Computed values

crystal & system & method & remark & initial-state Zn 1s binding-energy shift (relative to its element's mean in the defect-free film) [eV] & initial-state Zn 1s binding-energy shift (relative to the same atom without the defect) [eV] \\
\hline
low-density non-crystalline InGaZnO₄ (mass density 5.53 g/cm³) & Zn atom (bonded to 4 O; 2.14 Å from the defect) at an O vacancy (charge +2; the missing O was bonded to 2 Ga and 2 Zn; nearest metals Zn at 2.1 Å, Ga at 2.3 Å, Ga at 2.4 Å, Zn at 2.4 Å and Ga at 2.9 Å) & r2SCAN & not checked against measurements; a learned potential made the glass; without the cell's charged background, about 0.2 eV higher per unit of positive charge; with the core hole its sign may differ & 0.91 & 0.67 \\